| Formula | Space group | expt. | Method | Formation energy [eV per atom] |
|---|---|---|---|---|
| cubic SrCO$_{3}$ | No. 198 | SrCO3 (Pnma): formation enthalpy -1220.1 kJ/mol (298 K) | r²SCAN | -2.38 |